Calculated properties

According to rev-vdW-DF2, cyclo[CH2CH2CH2CHCH] adsorbed on Al-terminated NiAl(100) has a shortest C–Al bond length between adsorbate and surface of 2.02 Å and a maximum C-C bond length within the adsorbate of 1.58 Å. According to rev-vdW-DF2, CHCHCCC adsorbed on Al/Cu-terminated η2-CuAl(001) (axes b < c < a) has a shortest C–Al bond length between adsorbate and surface of 2.00 Å, a shortest C–Cu bond length between adsorbate and surface of 2.17 Å, a maximum C-C bond length within the adsorbate of 1.43 Å and a C–H bond length in the adsorbate of 1.10 Å.